the reaction Si3H8* → SiH3SiHSiH3* + H* on Si-terminated Mo3Si(110) precovered with 5.9 I per nm², 1.35 nm² cell
functional: rev-vdW-DF2
remark: this method missed its lab check on clean surfaces' barriers; the layer rearranges into a higher form than its reference, and a lower one may exist; it binds differently on the clean surface
transition-state energy relative to that on the clean surface, both referenced to the gas phase: 2.40 eV

the reaction SiH3CH3* → CH3* + SiH3* on Co/Si-terminated CoSi(100) precovered with 1.9 (Cp) per nm², 1.56 nm² cell
functional: rev-vdW-DF2
remark: this method missed its lab check on clean surfaces' barriers; the clean surface was searched harder than the layer; the clean surface's cell may differ in width; the clean surface's value is doubtful
transition-state energy relative to that on the clean surface, both referenced to the gas phase: 0.17 eV

the reaction TiBr4* + H* → TiBr3* + HBr* on Al-terminated Al3Ti(110) precovered with 17.1 H per nm², 1.4 nm² cell
functional: optB88-vdW//rev-vdW-DF2
remark: the same calculation in rev-vdW-DF2 missed its lab check on clean surfaces' barriers; the barrier may be too high, as the path starts above the reactants' lowest state; the layer rearranges into a higher form than its reference, and a lower one may exist; the search may have missed a lower arrangement of the layer; it binds differently on the clean surface; the clean surface's value is doubtful
transition-state energy relative to that on the clean surface, both referenced to the gas phase: 1.71 eV

surface step AlH3(N(CH3)3)* → N(CH3)3* + AlH3* on F-precovered Rh(111) (9.9 F per nm²), 1.01 nm² cell
functional: optB88-vdW//rev-vdW-DF2
remark: the same calculation in rev-vdW-DF2 missed its lab check on clean surfaces' barriers; the clean surface was searched harder than the layer
transition-state energy relative to that on the clean surface, both referenced to the gas phase: 1.16 eV

reaction SiHCl3* → SiCl3* + H* on Si-terminated PtSi(011) (axes b < a < c) precovered with 6.3 Cl per nm², 1.58 nm² cell
functional: r²SCAN+rVV10//rev-vdW-DF2
remark: the same calculation in rev-vdW-DF2 missed its lab check on clean surfaces' barriers; the surface itself rearranges; the clean surface was searched harder than the layer
transition-state energy relative to that on the clean surface, both referenced to the gas phase: 1.25 eV

formation of CH3CHOH* and H* from CH3CH2OH* on the Mo(110) slab with Cp preadsorbed at a surface density of 2.3 nm⁻², 1.75 nm² cell
functional: r²SCAN+rVV10//rev-vdW-DF2
remark: the same calculation in rev-vdW-DF2 missed its lab check on clean surfaces' barriers; the clean surface's cell may differ in width
transition-state energy relative to that on the clean surface, both referenced to the gas phase: 0.31 eV

decomposition of surface-bound Si2Cl6 to surface-bound SiCl2SiCl3 and Cl on Si-terminated NbSi2(10-12) bearing an Cl precoverage of 7.8 per nm², 1.53 nm² cell
functional: RPBE//rev-vdW-DF2
remark: the surface itself rearranges; counts from the reactant's rearranged layer; only an estimate, as no saddle converged; it binds differently on the clean surface
transition-state energy relative to that on the clean surface, both referenced to the gas phase: 2.83 eV

elementary step Ir(CH2CHCH2)(CO)3* → Ir(CH2CHCH)(CO)3* + H* on NH-covered Ir(111) with 5.6 preadsorbed NH per nm², 1.61 nm² cell
functional: rev-vdW-DF2
remark: this method missed its lab check on clean surfaces' barriers; the layer has a lower arrangement that the search missed; the barrier may be far too high, as the path may not begin at the reactant's lowest pose; the layer rearranges into a higher form than its reference, and a lower one may exist; the search may have missed a lower arrangement of the layer; the clean surface was searched harder than the layer
transition-state energy relative to that on the clean surface, both referenced to the gas phase: 1.16 eV